Calculated properties

chemisorbed oxygen on Ir(111) dosed at 400 K with 30 L of O₂ by BEEF-vdW (VASP) -> adsorption energy E_ads of the final O adatoms -0.62 eV, mean adsorption energy of oxygen -1.27 eV
oxygen on Ti(0001), after 37 L of O2 at 400 K by the mean of r²SCAN and BEEF-vdW (remark: a bulk oxide is more stable) -> adsorption energy E_ads of the final O adatoms -4.48 eV, mean adsorption energy of oxygen -5.58 eV
oxygen on Pd(111), after 100 L of O2 at 300 K by r²SCAN (VASP) -> adsorption energy E_ads of the final O adatoms -1.59 eV, mean adsorption energy of oxygen -1.60 eV
oxygen adsorbed on a single atomic layer of molybdenum on tungsten (110) after a dose of 1000 langmuir of O₂ at 250 kelvin by BEEF-vdW (VASP) -> adsorption energy E_ads of the final O adatoms -3.11 eV, mean adsorption energy of oxygen -3.65 eV